{"compound": "Ta2FeBa3O9", "space_group": "P-3m1", "method": "HSE", "calculated energy band gap [eV]": 2.27}